Simulation summary

When a Zn atom (bonded to 4 O; 2.86 Å from the defect) at an O vacancy holding one H (charge +1; as H on metal; the missing O was bonded to 1 In, 1 Ga and 2 Zn; nearest metals Zn at 2.1 Å, Ga at 2.1 Å, In at 2.1 Å, Zn at 2.3 Å and Zn at 3.3 Å) in glassy InGaZnO₄ is calculated with HSE06 on r2SCAN geometries (remark: such values missed their lab check; a learned potential made the glass), the ⁶⁷Zn quadrupolar coupling constant C_Q is 22.2 MHz.
We ran HSE06-D3//r2SCAN+rVV10 on SiMe3(NMe2) adsorbed on 4H-SiC(0001), with one OH on each top Si atom (molecularly adsorbed at 1.02 per nm²) (remark: not checked against measurements; an idealized termination) and found that its electronic adsorption energy ΔE_ads, exothermic negative is -0.63 eV.
We ran r2SCAN on HSE06 geometries on the Y_Al defect in α-Al₂O₃ (charge +1, spin 1/2, about C1 symmetry, nucleus: Al with 5 O at 1.79 to 2.00 Å, 2.34 Å from the atom with the most spin) and found that its atomic spin population (Voronoi partitioning) is -0.003 electrons.
When the N_O defect in beta-Ga₂O₃ (oxygen site having 3 gallium neighbours, mean distance 1.87 Å, excess of spin-up over spin-down worth 1 μB at charge 0 and 0 μB at charge -1, charge -1 relaxed to a metastable form) is calculated with r2SCAN meta-GGA, the generalized coordinate change ΔQ, charge states 0/-1 is 1.91 amu^½ Å and the largest single-atom relaxation between charge states 0 and -1 is 0.20 angstrom.
We ran ωB97X-D3(BJ) on gaseous AlF(OH) (name: fluoro(hydroxo)aluminium) and found that its ZPVE is 0.420 eV.
When Rh(acac)(CO) adsorbed on Rh(111) (acac: acetylacetonate) is calculated with r2SCAN+rVV10//rev-vdW-DF2 (remark: the same calculation in rev-vdW-DF2 missed its lab check; the slab's lower magnetic state isn't used), the ΔE_form (ref. Rh(s), CH₄(g), H₂O(g), H₂(g)) is 6.16 eV.
We ran HSE06 on r2SCAN geometries on an O atom (neighbours Ga at 1.92 Å (which has 3 O), Zn at 1.95 Å (4 O), In at 2.06 Å (4 O), In at 2.31 Å (5 O); 2.47 Å from the defect) at an O vacancy (charge +1; the missing O was bonded to 2 In, 1 Ga and 1 Zn; nearest metals Ga at 1.6 Å, In at 2.2 Å, In at 2.3 Å, Zn at 2.6 Å and Ga at 3.2 Å) in amorphous In-Ga-Zn-O (In:Ga:Zn = 3:1:1) (remark: not checked against measurements; a learned potential made the glass; the structure isn't a minimum in HSE06; it may ionize in a larger cell; this form is never the stable one in HSE06) and found that its A_iso(¹⁷O) is -85.0 MHz, its ¹⁷O hyperfine principal value (smallest in magnitude) is -72.0 MHz, its intermediate-magnitude principal value of the ¹⁷O hyperfine tensor is -72.0 MHz and its principal ¹⁷O HFCC (largest in magnitude) is -110 MHz.
When the gas-phase ion-pair formation e⁻ + CoCl2(OMe2) → CoCl(OMe2)⁺ + Cl⁻ + e⁻ is calculated with r2SCAN-D4//ωB97X-D3(BJ) (remark: not checked against measurements), the thermochemical onset at 0 K is 7.42 eV.
We ran PBEsol ΔSCF on r2SCAN+rVV10 geometries on a Hf atom (in C2H7HfO2; bonded to H and 2 O, and to 2 O of the surface) of the adsorbed product of the step O-Hf(OMe)3* → O-HfH(OMe)2* + H2C=O (earlier: Hf(OMe)4 monomer binds at O-H and loses OMe as MeOH) on hydroxylated α-cristobalite SiO₂(101) (single silanols, 4.9 OH/nm²) (surface concentration Γ = 0.61 nm⁻²) (remark: its lab check passed, but had no case like this; its calibration, in a metal, may not carry over; the product may have lower forms; less sure for a transition metal in a compound) and found that its BE(Hf 4f7/2) relative to E_vac of the surface prior to adsorption (single-line experimental calibration) is 21.98 eV.
When the reaction HfCl4 → HfCl3* + Cl* at a full inhibitor layer of butanethiol (bound by BuSH + OH* → C4H9S* + H2O; 3.3 per nm²), less one molecule per cell, on amorphous HfO₂ with 6.7 OH/nm² (10 Pa gas pressure, 1.19 nm² cell) is calculated with transition-state theory on optB88-vdW//r2SCAN+rVV10 (remark: not checked against measurements; one patch of a glass that a learned potential made; with estimated vibrations), the log10 of the forward rate constant from the adsorbed state (s⁻¹) at 250 °C is 1.9.
When a C atom (bonded to 2 H, O and C; one of 3 alike) of gaseous (3-aminopropyl)triethoxysilane (APTES) (in the isolated-molecule limit) is calculated with r2SCAN+rVV10, the min. C-H bond distance is 1.09 angstrom, the length of the longest carbon–hydrogen bond is 1.10 angstrom, the C–O bond length is 1.43 angstrom and the C–C bond length is 1.51 angstrom.
We ran DFT (PBEsol) on Ag6 cluster on Cu(100) (best structure from the search, no reaction with the substrate) (remark: the same calculation in r2SCAN+rVV10 missed its lab check; a larger cell may hold a lower, longer shape) and found that its binding energy per atom relative to isolated adatoms (positive = bound) is 0.23 eV, its single-atom removal energy, referenced to an isolated adatom on the surface is 0.33 eV, its ΔE per atom relative to bulk metal is 0.09 eV, its binding energy per atom relative to free atoms (positive = bound) is 3.00 eV, its energy to split into supported clusters of 4 and 2 atoms is 0.33 eV and its energy to split into supported clusters of 3 and 3 atoms is 0.35 eV.